{"compound": "FeScRuO5", "space_group": "No. 12", "method": "r2SCAN+U", "theoretical band gap [eV]": 0.00}
{"compound": "CaFeIn3O4", "space_group": "No. 8", "method": "r2SCAN", "ΔEf [eV atom⁻¹]": -1.70}
{"compound": "Ba2Fe3CdAs4", "space_group": "No. 129", "method": "r2SCAN", "net magnetization [μB per atom]": 0.00}
{"compound": "BiSb2S5", "space_group": "No. 12", "method": "r2SCAN+rVV10", "ΔEf [eV atom⁻¹]": -0.28}